DFT results

Compound & System & Functional & Remark & Stable charge across the gap of amorphous In3GaZn2O8 [e] \\
\hline
Sn on In's site near the interface of amorphous HfO2 on amorphous In3GaZn2O8 & 4.0 Å into the amorphous In3GaZn2O8 from interface 2, at a site bonded to 5 O & DFT-r2SCAN & one site in one model; shallow levels aren't counted & 1 \\